DFT results

With PBEsol on HSE06 geometries, we obtain for substitutional Cl on the O site next to substitutional Ta on the Zr site in baddeleyite (zirconium dioxide) (charge -1, spin 1/2, on the O site with 3 Zr at a mean 2.09 Å, about C1 symmetry, nucleus: Ta with 6 O at 2.09 to 2.32 Å and 1 Cl at 2.39 Å, part of the defect and with the most spin) (remark: this charge is never the stable one) a site spin magnetisation (Voronoi-cell integration) of 0.521 electrons. Calculations on the reaction Ir(EtCp)(chd)* → Ir(EtCp)* + chd* on Ir(111) precovered with 5.6 NH per nm² (1.61 nm² cell, chd: 1,3-cyclohexadiene) with r²SCAN+rVV10//rev-vdW-DF2 (remark: the same calculation in rev-vdW-DF2 missed its lab check on clean surfaces' barriers; the surface itself rearranges; counts from the reactant's rearranged layer; the top may be too high, as its layer is in a higher form than the reactant's; the search may have missed a lower arrangement of the layer; DFT didn't follow the whole path) yield a transition-state level on the energy profile, with the gas-phase reactant as zero of 1.37 eV. With rev-vdW-DF2, we obtain for Ta-doped Mo(111) (one substitutional dopant, site 0.7 Å below the surface) (remark: this method missed its lab check on pure metals) a substitution energy of Ta for Mo relative to bulk Ta and bulk Mo of -0.20 eV and an impurity segregation energy, E(this site) − E(same site type 5.2 Å deep) of 0.17 eV. Calculations on the gas-phase dissociative ionization e⁻ + NEtMe2 → NMe2⁺ (rearranged) + C2H5 + 2 e⁻ (parent molecule: ethyldimethylamine) with ωB97M-V//ωB97X-D3(BJ) yield a thermochemical onset at 0 K of 9.01 eV. With r²SCAN+rVV10, we obtain for a substrate-free Hf0.5Zr0.5O2 film 6 cation layers thick, cut parallel to the (101) plane of the tetragonal P42/nmc crystal (hkl in the 3.6 × 3.6 × 5.2 Å setting, alternating-plane Hf/Zr ordering, unpassivated, 2 Sm-substituted Hf sites and 1 O vacancy per 45 Å² cell, dopants in the first cation layer from the surface) (remark: not checked against measurements; the doped film is only metastable) an average bond-vector distortion on doping, cation layer 1 counted from the dopant side of 0.42 Å, an average bond-vector distortion on doping, cation layer 2 counted from the dopant side of 0.43 Å, an average bond-vector distortion on doping, cation layer 3 counted from the dopant side of 0.10 Å, an average bond-vector distortion on doping, cation layer 4 counted from the dopant side of 0.03 Å, an average bond-vector distortion on doping, cation layer 5 counted from the dopant side of 0.01 Å and an average bond-vector distortion on doping, cation layer 6 counted from the dopant side of 0.02 Å. Calculations on Hg on Si's site in 4H-SiC [P63mc] (4H polytype, charge 0, spin 1, on the hexagonal site of Si, about Cs symmetry, nucleus: Si with 4 C at 1.84 to 1.88 Å, 1.84 Å from the atom with the most spin) with PBEsol on HSE06 geometries (remark: the isotropic part lacks core polarization) yield an isotropic ²⁹Si hyperfine parameter A_iso of 7.53 MHz and an anisotropic ²⁹Si hyperfine constant b (A∥ = a + 2b) of 0.15 MHz. Calculations on Ge–H bond oxidation in GeH2(GeH3)-H (Ge cluster model) by aqueous ClO⁻ (3 extra explicit waters, c(etchant) = 1 mol/L, oxidation in one step) with LC-ωPBE-D3(BJ)/SMD//B3LYP-D4 (remark: this method missed its lab check) yield a ΔG of the reactant complex vs. separated reactants (25 °C) of 31.1 kJ/mol, a Gibbs energy of the transition state relative to the separated reactants (Ge-O forms, H-O forms, Ge-H breaks and O-Cl breaks, 25 °C) of 158.6 kJ/mol and a Gibbs free energy of the product complex relative to the separated reactants at 25 °C of -313.1 kJ/mol. Calculations on a Ru atom (bonded to 3 O of the surface) of the adsorbed product of the step O-H* + O-Ru(EtCp)* → (O)2Ru* + EtCpH (earlier: Ru(EtCp)(dmpd) binds at O-H and loses dmpd as Hdmpd; dmpd = 2,4-dimethylpentadienyl) on amorphous SiO2 with 4.1 OH groups/nm² (at a coverage of 0.69/nm²) with r²SCAN ΔSCF on r²SCAN+rVV10 geometries (remark: not checked against measurements; one small patch, and a learned potential made the glass; the surface is metastable, as it has a lower form; the product may have lower forms; less sure, as electrons probably drifted into a level that the hole pulls down; about the mean of a spin-split line; functionals disagree widely; less sure for a transition metal in a compound) yield a core-level Ru 3d5/2 binding-energy shift (relative to Ru bonded to 10 C in gaseous Ru(EtCp)(dmpd)) of 3.14 eV and a final-state (screening) part of the Ru 3d5/2 shift (relative to Ru bonded to 10 C in gaseous Ru(EtCp)(dmpd)) of 0.68 eV. With r²SCAN with HSE06 band edges, we obtain for substitutional Mn on the In site in ordered In0.25Al0.75P [P-43m, no. 215] (ordered alloy) (remark: this method missed its lab check) a highest stable charge state of 1 e and a minimum stable charge state of -1 e. Calculations on the reaction O-H* + O-GaMe2* → (O)2GaMe* + CH4 (later ligand exchange; following O-H* + GaMe3 → O-GaMe2* + CH4; the grafted Ga is bonded to two O of the surface) on amorphous InGaZnO4 with 6.9 OH per nm² (1.16 nm² cell) with HSE06-D3(BJ)//r²SCAN+rVV10 (remark: not checked against measurements; one patch of a glass that a learned potential made) yield a reaction energy to the separated products at the best site found of -0.10 eV. Calculations on a near-interface Si vacancy, SiO2 on relaxed (001) Si0.5Ge0.5 (4.9 Å deep in Si0.5Ge0.5 from interface 2, site coordinated by 2 Ge and 2 Si) with HISS (remark: one site in one model; a nearby site is lower; a lower state of another sort isn't counted; not converged with the cell's size; the same calculation in HSE06 missed its lab check) yield an effective U for charge state 0 of 0.76 eV. With r²SCAN with half a core hole, we obtain for an O atom (neighbours Ga at 1.84 Å (which has 4 O), In at 2.07 Å (5 O), In at 2.24 Å (6 O)) in amorphous In-Ga mixed oxide with a molar In-to-Ga ratio of 1:1 (non-defective cell, melt-quench realization 6, spectrum broadened by 1 eV, photon energies calibrated using the experimental ZnO peak) (remark: such values missed their lab check; a learned potential made the glass) an O K-edge onset energy (σ = 0.25 Mb) of 531.84 eV, an intensity-weighted mean energy of the O K-edge absorption (528–548 eV) of 538.62 eV, an O K-edge NEXAFS peak position (1st of 3) of 533.9 eV, a position of the 2nd of 3 oxygen K-edge absorption peaks of 536.3 eV and a position of the 3rd of 3 oxygen K-edge X-ray absorption peaks of 538.6 eV.